We ran r²SCAN + T-matrix and Boltzmann transport on Ga-site Ni (NiGa) in hexagonal gallium mononitride (1 × 10^20 defects per cm^3, each with charge -1 and 2 unpaired electrons, no scattering by free carriers, mean over crystal directions) (remark: this method missed its lab check on dopants that give free carriers; the defect's scattering is probably a little low; leaves out scattering by the defect's spin or reorientation) and found that its lattice thermal conductivity suppression (1 − κ_L/κ_L,0) at 300 K is 45 % and its 1/κ_defective − 1/κ_pristine at 300 K is 3.4 m K/kW.
We ran r²SCAN + T-matrix and Boltzmann transport on a Ni interstitial (Niᵢ) in zinc-blende indium monophosphide (net charge +1, 1 unpaired e⁻, 1E20 defects/cc, free-carrier scattering omitted) (remark: this method missed its lab check on dopants that give free carriers; the defect's scattering is probably a little low; leaves out scattering by the defect's spin or reorientation) and found that its lattice thermal conductivity suppression (1 − κ_L/κ_L,0) at 300 K is 60 % and its 1/κ_defective − 1/κ_pristine at 300 K is 24 m K/kW.
When H on N's site in BN (space group F-43m) (neutral, H relaxed off the site, 1e20 defects/cm³) is calculated with HSE06 (partly with r²SCAN force constants) + T-matrix and Boltzmann transport (remark: the same calculation in r2SCAN missed its lab check; from a small supercell, whose images affect the defect strongly; rough, as a distortion around the defect is nearly unstable), the lattice thermal conductivity suppression (1 − κ_L/κ_L,0) at 300 K is 66 % and the 1/κ_defective − 1/κ_pristine at 300 K is 2.1 m K/kW.